First-principles data

clean (110) GaP, reaction GaCl(g) → GaCl* (adsorption of a growth species), periodic cell with a 1.25 nm² cross section by r2SCAN+rVV10 (remark: not checked against measurements) → E_ads (negative = bound) -1.56 eV